Calculated properties

## GaNi<sub>2</sub>FeN (space group No. 123)
DFT (LDA) results
remark: doubtful: it includes the strain energy of another functional's geometry
energy of mixing from Fe3GaN and Ni3GaN in the Pm-3m structure: 11.60 meV/atom